First-principles data

Pd2Ti (Immm, #71) was studied in PBEsol, where its formation energy from the elements equals -0.6 eV/atom. Within rVV10, AgC4N4Pd (Cmcm, #63) is found to have a formation energy from the elements of 0.5 eV/atom. LaPrPt10 (Immm, #71) was studied in PET-OMat-S (machine-learned potential), where its formation energy from the elements equals -0.8 eV/atom. Within r²SCAN+rVV10, Se3Te5W4 (Cm, #8) is found to have a formation energy from the elements of -0.3 eV/atom. B2LaNRh2 (I4/mmm, #139) was studied in r²SCAN+D3(BJ)-ATM, where its formation energy from the elements equals -1.1 eV/atom. Se3Sn6Te (Amm2, #38) was studied in rVV10, where its formation energy from the elements equals -0.2 eV/atom. Within SevenNet-l3i5 (machine-learned potential), Bi2Sn3As6 (R3m) is found to have a formation energy from the elements of 0.0 eV/atom. Within r2SCAN, AlIn3N3P (Cm, #8) is found to have a formation energy from the elements of -0.3 eV/atom. Within r2SCAN, Al5NiRu4 (P4/mmm, #123) is found to have a formation energy from the elements of -0.7 eV/atom. Within PBEsol, AcInS2 (P21/m, #11) is found to have a formation energy from the elements of -1.5 eV/atom. Within r2SCAN, AgCa2Cl6Li (R3, #146) is found to have a formation energy from the elements of -2.2 eV/atom. SrAu2InSn (Imm2) was studied in OFR2, where its formation energy from the elements equals -0.5 eV/atom.